First-principles data

## Sn2AsS [R-3m], compare: mixture
PBE against the same mixture results
formation energy from competing phases (GGA-PBE): 74 meV per atom

## Ga<sub>2</sub>GeO<sub>5</sub> [C2/m], compare: mixture
PBE against the same mixture results
formation energy from competing phases (GGA-PBE): 6 meV per atom

## Mo<sub>6</sub>IrSi [Pm-3], compare: mixture
PBE against the same mixture results
formation energy from competing phases (GGA-PBE): 24 meV per atom

## FeNi<sub>2</sub>P<sub>2</sub> [P-4m2], compare: mixture
PBE against the same mixture results
formation energy from competing phases (GGA-PBE): 88 meV per atom